DFT results

The initial uptake of (2,4-dimethylpentadienyl)(ethylcyclopentadienyl)ruthenium after the inhibitor pyridine (100 Pa; a layer with a one-molecule gap in each cell wherever it stays) on bare TiN(100) versus amorphous Si3N4 with 4.3 NH2 and 4.3 NH per nm² (precursor at 10 Pa) was studied in transition-state theory on optB88-vdW//r2SCAN+rVV10 (no better than guessing on published processes) (remark: r2SCAN+rVV10 missed its lab check on sticking probabilities; first steps on ideal surfaces, not a film's selectivity; one patch of a glass that a learned potential made; the slab has a lower form; this approach missed its lab check on selectivity; uptake on Si3N4 may be too low; uptake on TiN(100) may be too low), where its log10 of the uptake rate on TiN(100) over that on Si3N4 at 250 °C equals -45.0 and its log10 of the uptake rate on TiN(100) over that on Si3N4 at 350 °C equals -38.8.